Task: estimate the PET-OMat-S (machine-learned potential) result for a neutral Ti vacancy in Ti2CO (R-3m) (28-atom cell, from the pure elements).
Answer: formation energy 3.40 eV